First-principles data

r²SCAN gives vacancy-assisted hafnium migration in ditungsten carbide (space group P3̄1m) (at a W lattice site with a paired W vacancy, rich limits bounded by the pure elements or by spontaneously forming vacancies, no competing compounds included) (remark: this method missed its lab check; diffusion in real samples may be far faster) an activation energy of diffusion with equilibrium vacancies (W-rich) of 4.38 eV and an activation energy of diffusion with equilibrium vacancies (C-rich) of 4.34 eV. ωB97X-D3(BJ) gives the transition state for the gas-phase silylation reaction SiH₃N(CH₃)₂ + Si₂Cl₆ → CH₃N(CH₃)SiH₂SiCl₃ + SiHCl₃ (singlet-state reaction) a Si-H distance (forming bond) of 1.52 Å and a Si-H Mayer bond order (forming bond) of 0.63.